Computed values

We ran r²SCAN on PN2H [P212121] and found that its ε∞ is 3.53, its vibrational part of the static dielectric constant is 2.90, its index of refraction (n) is 1.88, its double refraction is 0.109, its normal-incidence reflectance below the band gap is 0.093 and its clamped-ion polarisability is 4.23 Å³ per formula unit. When marcasite-type RuP2 [Pnnm] is calculated with r²SCAN, the ε∞ is 17.4, the vibrational part of the static dielectric constant is 11.1, the index of refraction (n) is 4.17, the double refraction is 0.479, the normal-incidence reflectance below the band gap is 0.376 and the clamped-ion polarisability is 8.83 Å³ per formula unit.